Simulation summary

a shorted capacitor of polar (Pca21) HfO2 (001) between W(110) electrodes, 8 cation planes thick, bcc W strained to fit the film, abrupt single-domain model, polarization counted from cubic fluorite, with 1 O removed for each outermost cation at its top interface, polarized away from the top interface; PBEsol with a finer k-mesh on r²SCAN+rVV10 geometries (remark: not checked against measurements; includes any change in the interface's reconstruction); relative formation energy ΔE_f (stoichiometric interface as zero, O2 reservoir at 0 K, uncorrected): 4.23 eV per O removed
(111)-oriented polar orthorhombic HfO2 (space group Pca2_1) between short-circuited (0001)-oriented ruthenium electrodes, 6 cation planes thick, hcp Ru strained to fit the film, abrupt single-domain model, polarization counted from cubic fluorite, with 1 O removed for each outermost cation at its top interface, polarized away from the top interface; PBEsol on r²SCAN+rVV10 geometries (remark: not checked against measurements; includes any change in the interface's reconstruction); relative formation energy ΔE_f (stoichiometric interface as zero, O2 reservoir at 0 K, uncorrected): 3.89 eV per O removed
a shorted capacitor of polar (Pca21) ZrO2 (001) between W(110) electrodes, 8 cation planes thick, bcc W strained to fit the film, abrupt single-domain model, polarization counted from cubic fluorite, with 1 O removed for each outermost cation at its top interface, polarized toward the top interface; RPBE on r²SCAN+rVV10 geometries (remark: not checked against measurements; includes any change in the interface's reconstruction); relative formation energy ΔE_f (stoichiometric interface as zero, O2 reservoir at 0 K, uncorrected): 3.99 eV per O removed